Compound; Case; Method; Remark; Nuclear quadrupole coupling constant C_Q of ¹⁷O [MHz]
amorphous In-Zn-O with In:Zn = 2:1; "O atom (bonded to 1 In and 3 Zn; 3.06 Å from the defect) at an O vacancy holding two H (charge +2; as one H on metal and a hydroxyl; the missing O was bonded to 1 In and 2 Zn; nearest metals Zn at 1.7 Å, In at 2.1 Å, Zn at 2.5 Å, In at 3.4 Å and In at 3.5 Å)"; LAK on r²SCAN geometries; "such values missed their lab check; a learned potential made the glass"; -1.43
amorphous In-Ga-Zn oxide (In:Ga:Zn = 3:2:1); "O atom (bonded to 2 In and 2 Zn; 3.79 Å from the defect) at an O vacancy (charge 0; the missing O was bonded to 2 In, 1 Ga and 1 Zn; nearest metals Ga at 1.5 Å, In at 2.1 Å, In at 2.6 Å, Zn at 2.9 Å and Zn at 3.0 Å)"; LAK on r²SCAN geometries; "such values missed their lab check; a learned potential made the glass"; 2.54